Computed values

Q: What does r²SCAN give for monoclinic Co2Sn2Y in P2_1/m, #11?
A: The calculated band gap with spin-orbit coupling is 0.00 eV.